Simulation summary

KSbS2 (C2/c, No. 15), at 300 K; r2SCAN+rVV10; lattice thermal conductivity within one 100 nm grain (a): 1.6 W/(m K); lattice thermal conductivity within one 100 nm grain (b): 1.0 W/(m K); lattice thermal conductivity within one 100 nm grain (c): 1.8 W/(m K)